Simulation summary

Calculations on B33 TiNi (Cmcm) (axes a < c < b) with DFT-PBEsol yield an a-axis length of 2.884 angstrom, a cell parameter along the b axis of 9.288 angstrom and a cell parameter along the c axis of 3.967 angstrom.
Calculations on the band of the O-H stretch of hydrogen-bonded OH bonded to Si (the highest in wavenumber of 3 such; one mode per cell) at the reacting site after the step O-H* + SiMe2(NMe2)2 → O-SiMe(NMe2)2* + CH4 on amorphous SiO2 with 4.1 OH per nm² (1.5 nm² cell) with r2SCAN+rVV10 (remark: such values missed their lab check in r2SCAN+rVV10; one small patch, and a learned potential made the glass; the product may have lower forms) yield an ω_harm of 3458 cm^-1 and a harmonic frequency with H replaced by D of 2518 cm^-1.
With LAK on r2SCAN geometries, we obtain for an O atom (bonded to 2 Ga and 1 Zn at 1.79 to 2.34 Å) in amorphous In-Ga-Zn oxide (In:Ga:Zn = 1:3:6) (defect-free, quenched sample 2) (remark: such values missed their lab check; a learned potential made the glass) a ¹⁷O quadrupole coupling constant (C_Q) of 4.42 MHz.
With HSE06-D3(BJ)//r2SCAN+rVV10, we obtain for the reaction Si-H* + PCl3 → Si-Cl* + PHCl2 on (2×1)-reconstructed Si0.5Ge0.5(100) with each dimer atom capped by one H (A = 1.22 nm² per cell) (remark: r2SCAN+rVV10 missed its lab check on barriers; one random arrangement of the alloy; the saddle covers only part of the step) an activation barrier from the adsorbed state of 1.38 eV and a transition-state level, with the zero of energy at the separated reactants of 0.89 eV.